| Formula | Space group | Case | Functional | Maximum atomic displacement in the host lattice [Å] |
|---|---|---|---|---|
| Mg2RhIn3 | Pmma | neutral O interstitial, 24-atom cell | DFT (r2SCAN) | 0.275 |
| triclinic GaAl2N2As | P1, triclinic | neutral Cu interstitial (Cu(i)), 24-site supercell | DFT (r2SCAN) | 0.910 |
| monoclinic Mn2SnS6 | C2/m, monoclinic | neutral interstitial Mn (Mn(i)), 27-site supercell | r²SCAN+rVV10 | 0.340 |
| rhombohedral Y8C3Se4O | R-3m, rhombohedral | neutral interstitial Se (Se(i)), 32-site supercell | DFT (r2SCAN) | 2.264 |
| tetragonal La8SiSb5 | I-4, tetragonal | neutral interstitial La (La(i)), 28-site supercell | DFT (r2SCAN) | 0.268 |
| trigonal HgZn5S6 | P3m1, trigonal | neutral interstitial S (S(i)), 48-site supercell | DFT (PBEsol) | 1.618 |
| trigonal SrNiTeO6 | P312, trigonal | neutral interstitial Sr (Sr(i)), 27-site supercell | DFT (PBEsol) | 0.456 |
| rhombohedral MgZnIn4O8 | R3m, rhombohedral | neutral interstitial O (O(i)), 28-site supercell | hybrid DFT (HSE06) | 0.664 |
| alpha-elemental chromium | - | neutral interstitial Cr (Cr(i)), 32-site supercell | DFT (r2SCAN) | 0.970 |
| monoclinic K2YSbS4 | P2/m, monoclinic | neutral Cu interstitial (Cu(i)), 32-site supercell | DFT (r2SCAN) | 1.153 |
| tetragonal SrZn4Si3 | P4/mmm, tetragonal | neutral interstitial Zn (Zn(i)), 32-site supercell | DFT (r2SCAN) | 0.074 |
| orthorhombic Ta3W13 | Amm2, orthorhombic | neutral C interstitial (C(i)), 32-site supercell | DFT (r2SCAN) | 0.340 |
| orthorhombic PbTi2SnO6 | Amm2, orthorhombic | neutral interstitial Sn (Sn(i)), 30-site supercell | DFT (PBEsol) | 1.068 |
| triclinic Re2SeTe3 | P-1, triclinic | neutral interstitial Te (Te(i)), 36-site supercell | r²SCAN+rVV10 | 0.399 |
| rhombohedral SnSi6C7 | R3, rhombohedral | neutral interstitial C (C(i)), 28-site supercell | DFT (r2SCAN) | 0.636 |
| trigonal Hf3PtCu2Zn3 | P31m, trigonal | neutral C interstitial (C(i)), 27-site supercell | DFT (r2SCAN) | 0.173 |
| monoclinic CdZn3S2Te2 | Pm, monoclinic | neutral interstitial Cd (Cd(i)), 32-site supercell | hybrid DFT (HSE06) | 1.421 |
| monoclinic Mg2GaGe | P2_1/m, monoclinic | neutral interstitial Ga (Ga(i)), 32-site supercell | DFT (r2SCAN) | 0.536 |
| Ba4ZnAl | P4/mmm | neutral Ar interstitial, 24-atom cell | DFT (r2SCAN) | 0.520 |
| trigonal MgTlO6I | P312, trigonal | neutral interstitial Tl (Tl(i)), 27-site supercell | DFT (r2SCAN) | 1.917 |
| rhombohedral ScIn2CrS6 | R3, rhombohedral | neutral Li interstitial (Li(i)), 40-site supercell | DFT (r2SCAN) | 0.288 |
| tetragonal Sr2Rh3PdGe4 | P-4m2, tetragonal | neutral interstitial Ge (Ge(i)), 30-site supercell | DFT (r2SCAN) | 1.203 |
| rhombohedral Cd2SnSiO6 | R3, rhombohedral | neutral O vacancy (V(O)) (next to 1 Si), 40-site supercell | hybrid DFT (HSE06) | 0.399 |
| monoclinic Ga5AlN5As | Cm, monoclinic | neutral Ga vacancy (V(Ga)) (site 1 of 5), 36-site supercell | DFT (r2SCAN) | 0.472 |
| orthorhombic Pd3Ag | Cmmm, orthorhombic | neutral N interstitial (N(i)), 32-site supercell | DFT (r2SCAN) | 0.183 |
| tetragonal LaFeSi3 | I4mm, tetragonal | neutral interstitial Fe (Fe(i)), 25-site supercell | DFT (r2SCAN) | 0.345 |
| orthorhombic strontium gallate | Ama2, orthorhombic | neutral interstitial O (O(i)), 42-site supercell | hybrid DFT (HSE06) | 0.281 |
| tetragonal V8Zn | I4/mmm, tetragonal | neutral B interstitial (B(i)), 27-site supercell | DFT (r2SCAN) | 0.439 |
| triclinic Ga8Te3SeS4 | P1, triclinic | neutral interstitial Ga (Ga(i)), 32-site supercell | r²SCAN+D3(BJ) | 0.136 |
| trigonal InAlPSb | P3m1, trigonal | neutral interstitial Al (Al(i)), 36-site supercell | DFT (r2SCAN) | 2.701 |
| oxide argyrodite Li6PO5Br | - | neutral O vacancy (V(O)) (4-fold site), 52-site supercell | DFT (r2SCAN) | 0.141 |
| monoclinic Ti3VC2N2 | Cm, monoclinic | neutral B interstitial (B(i)), 32-site supercell | DFT (r2SCAN) | 0.379 |